formula & system & method & remark & result \\
\hline
clean (1̄11)-oriented monoclinic HfO₂ surface & Br atom (bonded to 2 Hf of the surface) of reacted SiBr4 (split into Br3Si (on Hf and O) and Br (on Hf)), 0.76 nm⁻² coverage & r2SCAN on r2SCAN+rVV10 geometries & other products may be lower & Bader charge on Br in the ground state -0.68 e; final-state partial charge on Br from Bader analysis, including the charge of the core hole 0.05 e; ΔN_Bader of the adsorbate (core-hole state minus ground state, overestimates charge transfer) 0.23 \\
amorphous SiBCN with 8% H (modelled as Si28B24N54C8H10) & reaction Si-N + CH3OH → Si-OCH3 + H-N of one molecule with one Si-N bond, at one 1.77 Å bond picked for a low transition state, with the attacked Si bonded to 3 N and 1 C, and the leaving N to 1 H, 1 B and 1 Si at angles of 108° and 146° to the bond & PBE0-D3(BJ) on r2SCAN+rVV10 geometries & the glass is a bond-switching model; this glass's gap and easiest reactions may be those of defects & calculated Γ-point band gap of the cell before the molecule is introduced 4.09 eV; calculated E_g(Γ) of the cell in the reactant complex 4.13 eV; calculated HOMO–LUMO gap of the transition-state cell at Γ 4.08 eV; calculated zone-centre energy gap of the cell at the product geometry 4.11 eV \\